Calculated properties

- orthorhombic GaAlS3 (Pnma, no. 62), neutral vacant Al site (Va_Al), 40-atom cell: r2SCANh (remark: doubtful: the cell, or its vacuum, may be too small for this result) theoretical maximum bandgap in the neighbourhood of the Fermi energy 2.901 eV, theoretical electronic gap between occupied and empty levels 0.269 eV, cell spin magnetic moment 1 μ_B, largest local spin magnetic moment μ_spin 0.181 μ_B
- LaRhGe (C2/m): GGA-PBEsol bulk modulus 82 GPa
- tetragonal YRuIrSi2 (I-4m2, no. 119): HSE second-order elastic constant C33 290.1 GPa, second-order elastic constant C44 102.6 GPa, νH 0.238
- trigonal TaW2N3 (P3m1, no. 156): HSE electronic density of states near the Fermi level (within about 0.4 eV) 0.481 states/eV per atom
- Cs2Mn3Te4 (Ibam), neutral Te vacancy, 36-atom cell, from the pure elements: GGA-PBEsol (remark: not the ground state; doubtful: it relaxed to a cell whose proportions differ from the given one's by over 8%) formation energy 2.79 eV
- CaBe2Ge2-type CeNi2As2: GGA-PBEsol ΔHf -0.86 eV per atom
- orthorhombic TiV2Mn (Immm, no. 71): HSE12s theoretical band gap 0.00 eV
- stannite-type Cu2CdSiTe4, Fe on the Cu site (Fe_Cu), 1 in 8: HSE theoretical maximum bandgap in the neighbourhood of the Fermi energy 1.073 eV, theoretical electronic gap between occupied and empty levels 1.073 eV, cell spin magnetic moment 3 μ_B, largest local spin magnetic moment μ_spin 2.863 μ_B